Calculated properties

Task: estimate the HSE result for triclinic Tl₄Ta₂S₁₁(001) surface [P-1, no. 2] (Tl termination above S, from the bulk band edges).
Answer: ionization potential (IP) 5.45 eV

Q: What does r2SCAN+rVV10 give for rhombohedral Sb₂Te₂S(01-111) surface [R-3m, no. 166] (Te termination above Sb, from the bulk band edges)?
A: The ionization potential (IP) is 4.53 eV.

Task: estimate the HSE result for the (11-20) surface of wurtzite MgSe [P63mc] (ending in MgSe over MgSe, from the bulk band edges).
Answer: ionization potential (IP) 6.86 eV

Q: What does r²SCAN give for triclinic Rb₄CuSi₂O₇(10-1) surface [P-1, no. 2] (Rb termination above Rb and 2 O, from the bulk band edges)?
A: The ionization potential (IP) is 3.14 eV.

Task: estimate the r²SCAN result for half-Heusler HfIrSb(331) surface (Sb termination above Ir, from the bulk band edges).
Answer: ionization potential (IP) 4.61 eV

Q: What does r2SCAN+rVV10 give for orthorhombic PNF₂(100) surface [Cmc2₁, no. 36] (F termination above PN, from the bulk band edges)?
A: The ionization potential (IP) is 7.81 eV.

Task: estimate the r2SCAN+rVV10 result for the (010) surface of Zn2P2S6 [C2/m] (ending in ZnS2 over P2S2, from the bulk band edges).
Answer: ionization potential (IP) 6.04 eV

Q: What does r²SCAN give for cubic FeRh₂S₄(111) surface [Fd-3m, no. 227] (Rh termination above Fe, from the bulk band edges)?
A: The ionization potential (IP) is 3.94 eV.